DFT results

r2SCAN+rVV10 predicts that the etch reaction HfF4(s) + 3 C2H6(g) → HfF(C2H5)3(g) + 3 HF(g) of HfF4(s) in C2/c has an overall reaction energy per atom removed of 10.20 eV.
RPBE//r2SCAN+rVV10 predicts that the reaction Al* + 3 F* + HI(g) → Al vacancy + AlF2I(g) + HF(g) at a top Al atom (originally bonded to 3 F and 3 O) on fluorinated α-Al2O3(0001), with 10.2 F per nm² (in a rebuilt form of the surface, 1.37 nm² cell) (remark: r2SCAN+rVV10 missed its lab check on which materials etch; the starting site has a lower form; the surface has many rebuilt forms, and lower ones may exist) has an overall reaction energy per atom removed of 3.12 eV.
RPBE//r2SCAN+rVV10 predicts that the etch reaction PbF2(s) + CH3OH(g) → PbF(OCH3)(g) + HF(g) of PbF2(s) in Fm-3m (remark: only r2SCAN+rVV10 has a lab check's verdict) has an overall reaction energy per atom removed of 1.89 eV.
rev-vdW-DF2//r2SCAN+rVV10 predicts that the etch reaction AlF3(s) + 3 H2(g) → AlH3(g) + 3 HF(g) of bulk AlF3 in R-3c (remark: only r2SCAN+rVV10 has a lab check's verdict) has an overall reaction energy per atom removed of 7.94 eV.
HSE06-D3(BJ)//r2SCAN+rVV10 predicts that the etch reaction SnF4(s) + CH3OH(g) → SnF3(OCH3)(g) + HF(g) of SnF4(s) in I4/mmm (remark: only r2SCAN+rVV10 has a lab check's verdict) has an overall reaction energy per atom removed of 1.94 eV.
HSE06-D3(BJ)//r2SCAN+rVV10 predicts that the reaction Hf* + 4 F* + 3 Al(CH3)3(g) → Hf vacancy + HfF(CH3)3(g) + 3 AlF(CH3)2(g) at a top Hf atom (originally bonded to 6 F) on amorphous HfF4 (a-HfF4) (1.39 nm² cell) (remark: r2SCAN+rVV10 missed its lab check on which materials etch; one site of one small amorphous model) has an overall reaction energy per atom removed of 3.46 eV.
RPBE//r2SCAN+rVV10 predicts that the reaction Zr* + 4 F* + 3 Hacac(g) → Zr vacancy + ZrF(acac)3(g) + 3 HF(g) at a top Zr atom (originally bonded to already come out onto the surface, 6.4 Å from its site, and has 6 F) on fluorinated monoclinic ZrO2(-111), with 18.0 F per nm² (in a rebuilt form of the surface, 1.33 nm² cell) (remark: r2SCAN+rVV10 missed its lab check on which materials etch; the surface has many rebuilt forms, and lower ones may exist; the surface is metastable, as it has a lower form) has an overall reaction energy per atom removed of 1.96 eV.
RPBE//r2SCAN+rVV10 predicts that the reaction Zn* + 2 Cl* + CH3CN(g) → Zn vacancy + ZnCl2(CH3CN)(g) at a top Zn atom (originally bonded to 4 Cl) on δ-ZnCl2 cut to expose its (100) plane (1.82 nm² cell) (remark: not checked against measurements) has an overall reaction energy per atom removed of 0.82 eV.
HSE06-D3(BJ)//r2SCAN+rVV10 gives the reaction Ga* + 3 F* + 2 PMe3(g) → Ga vacancy + GaF3(PMe3)2(g) at a top Ga atom (originally bonded to 5 F) on fivefold site of GaF3(01-12) (2.01 nm² cell) (remark: not checked against measurements) an overall reaction energy per atom removed of 1.73 eV.
RPBE//r2SCAN+rVV10 gives the reaction Mg* + 2 Cl* + 2 CH3OH(g) → Mg vacancy + Mg(OCH3)2(g) + 2 HCl(g) at a top Mg atom (originally bonded to 5 Cl) on MgCl2(10-14) (1.56 nm² cell) (remark: r2SCAN+rVV10 missed its lab check on which materials etch) an overall reaction energy per atom removed of 3.77 eV.
ωB97M-V//r2SCAN+rVV10 gives the reaction In* + 3 F* + 2 HBr(g) → In vacancy + InFBr2(g) + 2 HF(g) at a top In atom (originally bonded to 3 O and 3 F) on fluorinated bixbyite In2O3(111), F areal density 3.4 × 10¹⁴ cm⁻² (1.78 nm² cell) (remark: r2SCAN+rVV10 missed its lab check on which materials etch) an overall reaction energy per atom removed of 4.93 eV.
HSE06-D3(BJ)//r2SCAN+rVV10 predicts that the reaction Hf* + 4 F* + 4 SiCl4(g) → Hf vacancy + HfCl4(g) + 4 SiFCl3(g) at a top Hf atom (originally bonded to 6 F) on amorphous HfOF2 (a-HfOF2) (1.39 nm² cell) (remark: r2SCAN+rVV10 missed its lab check on which materials etch; one site of one small amorphous model) has an overall reaction energy per atom removed of 1.30 eV.
r2SCAN+rVV10 predicts that the reaction La* + 3 F* + Si(CH3)3(OCH3)(g) → La vacancy + LaF2(OCH3)(g) + SiF(CH3)3(g) at a top La atom (originally bonded to 9 F) on (0001) LaF3 surface (1.33 nm² cell) (remark: this method missed its lab check on which materials etch) has an overall reaction energy per atom removed of 6.39 eV.
rev-vdW-DF2//r2SCAN+rVV10 gives the reaction La* + 3 Cl* + 2 PMe3(g) → La vacancy + LaCl3(PMe3)2(g) at a top La atom (originally bonded to 8 Cl) on (10-10) LaCl3 surface (1.96 nm² cell) (remark: not checked against measurements) an overall reaction energy per atom removed of 2.44 eV.
ωB97M-V//r2SCAN+rVV10 gives the reaction Ni* + 2 Cl* + NMe3(g) → Ni vacancy + NiCl2(NMe3)(g) at a top Ni atom (originally bonded to 5 Cl) on (10-14) NiCl2 surface (1.44 nm² cell) (remark: not checked against measurements) an overall reaction energy per atom removed of 2.01 eV.
rev-vdW-DF2//r2SCAN+rVV10 predicts that the etch reaction MgF2(s) + 2 HCl(g) → MgCl2(g) + 2 HF(g) of bulk MgF2 in P42/mnm (remark: only r2SCAN+rVV10 has a lab check's verdict) has an overall reaction energy per atom removed of 3.54 eV.